Simulation summary

cubic ZnGaAl [F4̄3m, cubic] by r²SCAN+rVV10 → density of states within about 0.2 eV of the Fermi level 0.278 states/eV per atom, mean Fermi velocity 11.89 10⁵ m/s
rhombohedral TiMo₂Nb₃C₃ [R3, rhombohedral] by GGA-PBEsol (remark: without LO-TO splitting) → top optical phonon 673 cm⁻¹
cubic ZnZr₃O [Pm3̄m, cubic] by r²SCAN → density of states within about 0.4 eV of the Fermi level 0.899 states/eV per atom, highest zone-centre vibration of the computed cell 510.4 cm⁻¹
trigonal Mg₅ZnS₂Te₄ [P3m1, trigonal], (0001) biaxial strain, ε = +2.4% by HSE → volume 30.0 Å³ per atom